{"formula": "Ti-doped Σ5 (001) twist grain boundary of fcc Rh", "case": "1.38 solute atoms/nm²", "xc": "r2SCAN meta-GGA", "remark": "this method missed its lab check", "segregation energy from its most stable site in bulk Rh (negative if bound) (most stable site) [eV]": -0.16}